At the DFT-HSE06 level, one added water molecule (whole or as two hydroxyls) in amorphous In-Zn oxide (In:Zn = 1:1) (at a site beside a void where it rests at charge 0 as two hydroxyls, with O bonded to Zn at 1.99 Å, Zn at 2.10 Å, In at 2.30 Å, and O bonded to In at 2.15 Å, In at 2.23 Å, Fermi level at the conduction band minimum, against water vapour) (remark: a learned potential made the glass; not checked against measurements, and a related check on crystals missed; without dispersion; one site in one model) shows a defect formation energy, q = 0 of -1.03 eV.